{"formula": "ThCr2Si2-type BaRh2As2", "sg": "I4/mmm", "case": "ε = +2% along [100], all other strain components zero", "xc": "r2SCAN meta-GGA", "mean distance to the nearest neighbour [Å]": 2.649, "shortest distance from As to its first shell of neighbours [Å]": 2.446, "longest distance from As to its first shell of neighbours [Å]": 2.466}